DFT results

compound, symmetry, system, method, remark, result
wurtzite AlN, No. 186, "defect pair of Ga on the Al site and C on the N site (GaAl–CN), charge 0, spin 1/2, about C1 symmetry, nucleus: N with 4 Al at 1.89 to 1.91 Å, 3.02 Å from the atom with the most spin", HSE06, -, a_iso(¹⁴N) 4.27 MHz; dipolar hyperfine coupling T of ¹⁴N (A∥ = A_iso + 2T) 2.22 MHz; ¹⁴N quadrupole coupling constant e²qQ/h -0.15 MHz; asymmetry parameter η 0.68; integrated spin magnetization in the atom's Voronoi volume 0.039 electrons; local s-channel spin population (PAW-sphere projection) 0.002 electrons
wurtzite GaN, P63mc, "interstitial Rh, charge 0, spin 1/2, about C1 symmetry, nucleus: N with 3 Ga at 1.85 to 2.10 Å and 1 Rh at 1.92 Å, 1.92 Å from the atom with the most spin", PBEsol on HSE06 geometries, -, a_iso(¹⁴N) 7.96 MHz; dipolar hyperfine coupling T of ¹⁴N (A∥ = A_iso + 2T) 12.5 MHz; integrated spin magnetization in the atom's Voronoi volume 0.258 electrons
β-Si3N4, P63/m, "interstitial Ir, charge -2, spin 1/2, about C3h symmetry, nucleus: N with 3 Si at 1.73 to 1.75 Å, 5.42 Å from the atom with the most spin, mean of 6 alike", HSE06, this charge is never the stable one, a_iso(¹⁴N) 0.81 MHz; dipolar hyperfine coupling T of ¹⁴N (A∥ = A_iso + 2T) 0.10 MHz; ¹⁴N quadrupole coupling constant e²qQ/h -2.45 MHz; asymmetry parameter η 0.08; integrated spin magnetization in the atom's Voronoi volume 0.002 electrons; N_p↑ − N_p↓ in the atom's PAW sphere 0.001 electrons